Calculated properties

[HSE06] LaY3In2, (110) film, about 9 Å thick ({10-10} on the underlying hexagonal axes), with Ga for the outermost In: theoretical VBM–CBM gap = 0.00 eV